When the perfect 60° dislocation in BN (space group F-43m) (Burgers vector 1/2⟨110⟩, line along ⟨110⟩, glide plane (111), lowest core structure found, dipole array with cores 12 Å apart) is calculated with dielectric-dependent r2SCAN hybrid on r2SCAN geometries (remark: the same calculation in HSE06 missed its lab check), the topmost filled level over both cores, measured from the top of the bulk valence band, at a bulk gap of 6.68 eV is 1.90 eV and the lowest unoccupied level relative to the bulk VBM (over both cores, bulk band gap 6.68 eV) is 4.34 eV.
We ran dielectric-dependent r2SCAN hybrid on r2SCAN geometries on the perfect dislocation of 60° character in GaP (space group F4̄3m, no. 216) (Burgers vector 1/2⟨110⟩, line along ⟨110⟩, glide plane (111), core structure: glide set, with a 5/7 ring and a single period, dipole array with cores 19 Å apart) (remark: the same calculation in HSE06 missed its lab check) and found that its topmost filled level over both cores, measured from the top of the bulk valence band, at a bulk gap of 2.35 eV is 0.27 eV and its lowest unoccupied level relative to the bulk VBM (over both cores, bulk band gap 2.35 eV) is 1.60 eV.
When the basal Shockley partial with an angle of 90° between its Burgers vector and line direction in GaN (space group P6₃mc, no. 186) (Burgers vector b = 1/3⟨1-100⟩, dislocation line ∥ ⟨11-20⟩, glide plane (0001), most stable core found, periodic dipole array, core–core distance 15 Å) is calculated with HSE06 on r2SCAN geometries (remark: this method missed its lab check), the topmost filled level over both cores, measured from the top of the bulk valence band, at a bulk gap of 3.21 eV is 0.83 eV and the lowest unoccupied level relative to the bulk VBM (over both cores, bulk band gap 3.21 eV) is 2.78 eV.
When the perfect 0° (screw) dislocation in BP (space group F4̄3m, no. 216) (1/2⟨110⟩ dislocation, line along ⟨110⟩, most stable core structure found, dipole array with a core–core distance of 16 Å) is calculated with DFT-r2SCAN (remark: the same calculation in HSE06 missed its lab check), the energy of the highest occupied state above the bulk valence band maximum, for a bulk band gap of 1.42 eV is 0.15 eV and the LUMO energy above the bulk valence-band edge, with a bulk bandgap of 1.42 eV is 1.19 eV.